Computed values

According to r2SCAN+rVV10, gamma-Sr₂GeSe₄ has an E_f of -1.5 eV per atom. According to hybrid DFT (HSE06), LaAs₂P₃ (P2₁/m, monoclinic) has an E_f of -0.6 eV per atom. At the DFT (r2SCAN) level, Y₃S₂ (R3̄m, rhombohedral) shows an E_f of -1.8 eV per atom. According to r2SCAN+U, Sr₁₆Cu₇FeO₂₈ (P1, triclinic) has an E_f of -2.3 eV per atom. According to DFT (r2SCAN), CaB₂C₆ (Cmmm, orthorhombic) has an E_f of -0.2 eV per atom. According to r2SCAN+U, rhombohedral FeF₃ has an E_f of -2.6 eV per atom. When it is measured, the formation enthalpy is -1042 kJ/mol (298 K). According to HSEsol, Mg₈Hg₈Zn₁₆Se₃₁S (Cm, monoclinic) has an E_f of -0.9 eV per atom. According to DFT (r2SCAN), Ba₂Bi (I4/mmm, tetragonal) has an E_f of -1.0 eV per atom.